{"compound": "KGaH2", "space_group": "Pnma", "method": "DFT (r2SCAN)", "electron effective mass along b [mₑ]": 0.11, "electron effective mass along a [mₑ]": 0.79, "electron effective mass m_e* along the c direction [mₑ]": 1.9}
{"compound": "Sr2Cu3O2Se2", "space_group": "I4/mmm, No. 139", "method": "DFT (r2SCAN)", "modulus of rigidity [GPa]": 42.5, "E [GPa]": 108, "Poisson ratio": 0.27, "density ρ [g/cm^3]": 6.15, "inverse volume compressibility [GPa]": 74.2, "A_U": 0.31}
{"compound": "CuAl2Te3I", "space_group": "Cm", "method": "r2SCAN+rVV10", "volume per atom [Å^3/atom]": 30.5}
{"compound": "K2Sr2UO6", "space_group": "C2/m, No. 12", "method": "DFT (r2SCAN)", "ΔE_f [eV atom⁻¹]": -2.89}
{"compound": "I-Cu2MoS4", "space_group": "I-42m", "method": "hybrid DFT (HSE06)", "calculated direct band gap [eV]": 2.26, "calculated band gap with SOC [eV]": 1.88}
{"compound": "Ti3Mo2Pt", "space_group": "P4/mmm, No. 123", "method": "DFT (r2SCAN)", "ρλ figure of merit along the worst transport axis [×10⁻¹⁶ Ω m²]": 13.3}
{"compound": "Pd8Si2Bi", "space_group": "C2/m", "method": "DFT (r2SCAN)", "ΔE_f [eV atom⁻¹]": -0.50}
{"compound": "La4Mn3RuSi4", "space_group": "P-4m2, No. 115", "method": "r2SCAN with spin–orbit coupling", "magneto-crystalline anisotropy energy density K_MCA [MJ/m³]": 0.65, "magnetocrystalline anisotropy energy [meV per magnetic atom]": 0.35, "magnetization due to electron spin [T]": 0.09}